Computed values

compound, symmetry, system, method, surface energy of the most stable (111) termination [J m-2], work function Φ of the (111) surface (lowest-energy termination) [eV]
Y₂Mn₂O₇, Fd3̄m, face: (1 1 1), r2SCAN+rVV10, 1.64, 4.35